First-principles data

We ran DFT-r2SCAN on W3Si5Ge in C2 and found that its highest Gamma-point phonon wavenumber of the calculated cell is 416.2 cm-1 and its E_mix (ref. WSi2 and WGe2, both P6222) is 17.41 meV atom⁻¹.
When ordered Cd0.75Zn0.25S0.75Te0.25 in R3m is calculated with DFT-HSE06, the theoretical band-gap energy is 1.72 eV.
When the magnesium titanium oxide MgTiO3 in Cmcm is calculated with rigid-ion Morse (force field), the lowest ω_opt(Γ) (< 0 if imaginary) is 55.77 cm-1.
When the hafnium molybdenum germanide HfMoGe in Pnma (+4.5% biaxial strain in the (100) plane, other dimensions held) is calculated with DFT-r2SCAN (remark: without LO-TO splitting), the highest optical phonon frequency at Γ is 256 cm-1.
We ran EAM (force field) on Zr5Ni3 intermetallic in P4/mmm and found that its lowest ω_opt(Γ) (< 0 if imaginary) is 71.41 cm-1.
We ran DFT-HSE06 on ordered AgGaSe0.5S0.5Te in C2 (-0.5% biaxial strain in the (001) plane) and found that its theoretical band-gap energy is 1.47 eV.
We ran MS-PBEl on PdMn7 intermetallic in Fm-3m and found that its DOS near EF (about ±0.2 eV) is 0.913 states/eV per atom, its DOS spin polarization near EF is -60.62 % and its largest on-site spin moment is 3.779 Bohr magnetons.
When Rb2AuBr3Cl in Amm2 is calculated with HISS, the average volume per atom is 36.8 Å3/atom.